Calculated properties

## wurtzite AlN [P63mc], Ge on Al's site next to O on N's site, charge -1, spin 1/2, about C1 symmetry, nucleus: Al with 4 N at 1.87 to 1.90 Å, 5.04 Å from the atom with the most spin
PBEsol on HSE06 geometries results
remark: this charge is never the stable one; the isotropic part lacks core polarization
isotropic ²⁷Al HFCC: 18.1 MHz
axial part b of the aluminum-27 hyperfine interaction (A∥ = A_iso + 2b): 1.03 MHz

## α-Al2O3 [#167], complex formed by a Si atom occupying an Al lattice site and a Cl atom occupying an O lattice site, charge -1, spin 1/2, about C1 symmetry, nucleus: Al with 6 O at 1.87 to 2.21 Å, 2.48 Å from the atom with the most spin
r2SCAN on HSE06 geometries results
remark: the isotropic part lacks core polarization
isotropic ²⁷Al HFCC: 90.5 MHz
axial part b of the aluminum-27 hyperfine interaction (A∥ = A_iso + 2b): 5.38 MHz